Calculated properties

We ran PBEsol on PdCu₂Ga (space group P4/mmm, #123) and found that its elastic Debye temperature is 329.6 K.
When TaCu2 (space group Fmmm) is calculated with PET-OMat-S (machine-learned potential), the bulk modulus is 153 GPa.
When NbPt2 (space group Immm) (+4.5% shear strain between [100] and [001]) is calculated with PBEsol, the density of states within about 0.2 eV of the Fermi level is 0.534 states/eV per atom, the mean Fermi velocity is 6.255 10⁵ m/s, the energy relative to the unstrained cell is 8.189 meV/atom and the shear stress is 3.724 GPa.
When SrCaSe₄ (space group C2, #5) is calculated with RPA@r2SCAN, the energy of mixing from SrSe2 and CaSe2 in the C2/c structure is 2.573 meV/atom.
We ran PET-OMat-S+D3(BJ) (machine-learned potential) on oxygen (space group Cmcm, #63) (remark: doubtful: it relaxed to a cell whose proportions differ from the given one's by over 8%) and found that its volume is 13.1 Å³ per atom.
When ScGaN2 (space group R3m) (on the lattice of ScAlN2) is calculated with PBEsol0, the theoretical smallest direct gap is 4.207 eV.
When NaNiCl3 (space group R-3) is calculated with PBEsol (remark: doubtful), the mean electron effective mass is 4.87 electron masses.
When Cs₃AuSeS (space group R3c, #161) is calculated with LDA, the hole mass (harmonic mean over directions) is 1.414 m_e.